Q: What does r2SCAN+rVV10 give for amorphous Al54Hf25Si21 oxide (remark: a learned potential made the glass)?
A: The density (d) is 4.764 g cm⁻³, the Young's modulus is 138.572 GPa, the average cation CN is 4.919, the average bond length is 1.881 Å and the ΔE_form is -3.276 eV atom⁻¹.

Task: estimate the r2SCAN+rVV10 result for melt-quenched amorphous 31.4In₂O₃-40.9ZnO-14.6Ga₂O₃-13.1HfO₂ (mol%) (remark: a learned potential made the glass).
Answer: density (d) 6.554 g cm⁻³, Young's modulus 109.004 GPa, average cation CN 5.084, average bond length 2.067 Å and ΔE_form -1.989 eV atom⁻¹

Task: estimate the r2SCAN+rVV10 result for melt-quenched amorphous 51.5Al₂O₃-48.5HfO₂ (mol%) (remark: a learned potential made the glass).
Answer: mass per unit volume 5.66 g cm⁻³

Q: What does r2SCAN+rVV10 give for melt-quenched amorphous 56Ta₂O₅-16.4Al₂O₃-27.6SiO₂ (mol%) (remark: a learned potential made the glass)?
A: The density (d) is 6.149 g cm⁻³, the Young's modulus is 93.988 GPa, the average cation CN is 5.070, the average bond length is 1.880 Å and the ΔE_form is -3.029 eV atom⁻¹.